Y2Ir4GeSi3 (P-4m2), point defect Ge_Ir× (site 2 of 3), 30-site supercell by r²SCAN+SOC => density of states within about 0.4 eV of the Fermi energy 0.429 states/eV per atom
Zr3Ni2PdAl3 (P-62m) by PBEsol => density of states within about 0.4 eV of the Fermi energy 0.568 states/eV per atom
Ti2MoAu (Fm-3m) by r²SCAN-L => density of states within about 0.4 eV of the Fermi energy 0.875 states/eV per atom
L12 TiIr3 (Pm-3m), Hf substituting for Ti, 1 in 8 by r²SCAN => density of states within about 0.4 eV of the Fermi energy 0.707 states/eV per atom
NbW3S3Se5 (Pm), point defect As_S (site 2 of 3), site fraction 1/6 by HSE06 => density of states within about 0.4 eV of the Fermi energy 0.283 states/eV per atom
Pt2Ag3 (R-3m), point defect Cd_Ag (next to 6 Ag and 6 Pt), site fraction 1/21 by r²SCAN => density of states within about 0.4 eV of the Fermi energy 0.371 states/eV per atom
Ca2Ir3PtSi4 (C222) by PBEsol => density of states within about 0.4 eV of the Fermi energy 0.461 states/eV per atom
Ta5Nb3C8 (P4/mmm), point defect Pb_Ta (site 2 of 2), site fraction 1/10 by r²SCAN+SOC => density of states within about 0.4 eV of the Fermi energy 0.322 states/eV per atom
ScPt6Al (P4/mmm), neutral Pt-on-Al antisite, 32-atom cell by r²SCAN => density of states within about 0.4 eV of the Fermi energy 0.712 states/eV per atom
monoclinic tantalum ditelluride (C2/m), point defect Bi_Te (site 3 of 3), site fraction 1/18 by r²SCAN-L => density of states within about 0.4 eV of the Fermi energy 0.448 states/eV per atom
Ba2TiNbO6 (P4/mmm), point defect Ti_i×, 30-site supercell by LAK => density of states within about 0.4 eV of the Fermi energy 0.290 states/eV per atom
Hf4CuZn (P4/mmm), point defect Ni_Cu, site fraction 1/4 by BEEF-vdW => density of states within about 0.4 eV of the Fermi energy 0.685 states/eV per atom
Ni3Zn4 (P63/m) by PBEsol => density of states within about 0.4 eV of the Fermi energy 0.571 states/eV per atom
Pt5Pd3 (P4/mmm), point defect V_Pt× (site 2 of 3), 32-site supercell by r²SCAN+SOC => density of states within about 0.4 eV of the Fermi energy 1.374 states/eV per atom
D019 WIr3 (P63/mmc) by MS0 => density of states within about 0.4 eV of the Fermi energy 0.521 states/eV per atom
ScZr2As (Cmcm) by HSE06 => density of states within about 0.4 eV of the Fermi energy 0.626 states/eV per atom
Ba3RuN3 (P63/m) by HISS => density of states within about 0.4 eV of the Fermi energy 0.622 states/eV per atom
TaPtS2Se2 (P3m1), point defect V_Se× (next to 3 Pt), 24-site supercell by r²SCAN+SOC => density of states within about 0.4 eV of the Fermi energy 0.374 states/eV per atom
Ru2GaB (C2/c) by r²SCAN+SOC => density of states within about 0.4 eV of the Fermi energy 0.394 states/eV per atom
MgScPd6 (P4/mmm), neutral Mg-on-Pd antisite (next to 8 Pd and 4 Sc), 32-atom cell by r²SCAN => density of states within about 0.4 eV of the Fermi energy 0.659 states/eV per atom
Sc2AuAg3 (P4mm) by r²SCAN => density of states within about 0.4 eV of the Fermi energy 0.353 states/eV per atom
Sr2Rh3PdGe4 (P-4m2) by PBEsol => density of states within about 0.4 eV of the Fermi energy 0.618 states/eV per atom
PdCu2In (P4/mmm), point defect V_Cu×, 32-site supercell by HSE06 => density of states within about 0.4 eV of the Fermi energy 0.284 states/eV per atom
TiMo3S5Se3 (Cm), point defect N_Se (site 2 of 3), site fraction 1/6 by rVV10 => density of states within about 0.4 eV of the Fermi energy 0.410 states/eV per atom
Zr5Sb3Se (P63/mcm), point defect S_Se, site fraction 1/4 by PBEsol => density of states within about 0.4 eV of the Fermi energy 0.568 states/eV per atom
iron(III) oxide (R-3c), point defect Ti_Fe, site fraction 1/16 by r²SCAN (remark: doubtful: the cells may be in different spin or electronic states, so their differences needn't come from the stated change) => density of states within about 0.4 eV of the Fermi energy 0.254 states/eV per atom
La2Pd5Zn2 (P4/mmm), point defect Sr_La (16-fold site), site fraction 1/8 by PBEsol => density of states within about 0.4 eV of the Fermi energy 0.398 states/eV per atom
Cr3Si-type Ti3Pt, vanadium-on-Ti substitution, site fraction 1/24 by PBEsol => density of states within about 0.4 eV of the Fermi energy 1.151 states/eV per atom
MAX-phase V2GaC, point defect Li_V, site fraction 1/16 by HSE06 => density of states within about 0.4 eV of the Fermi energy 0.380 states/eV per atom
NiAl (I41/amd), Ga substituting for Al, 1 in 18 by PBEsol => density of states within about 0.4 eV of the Fermi energy 0.279 states/eV per atom
Nb3Ru (Fm-3m) by HSE06 => density of states within about 0.4 eV of the Fermi energy 0.525 states/eV per atom
Hf5C3Si2 (C2/m), neutral C vacancy (site 2 of 2), 30-atom cell by r²SCAN => density of states within about 0.4 eV of the Fermi energy 0.353 states/eV per atom